## diamond (carbon), Mg_i center, neutral charge state
GGA-PBEsol results
remark: from a small supercell, whose images affect the defect strongly
dNN(Mg–C): 1.72 Å
spring constant for stretching between magnesium and the closest carbon atom: 31.9 eV/Å²
2nd shortest Mg-C interatomic distance around Mg: 1.74 Å
radial Mg–C force constant kr (2nd closest neighbouring C atom): 30.7 eV/Å²
distance between Mg and its 3rd closest C neighbor: 1.81 Å
spring constant for stretching between magnesium and the 3rd closest carbon atom: 23.6 eV/Å²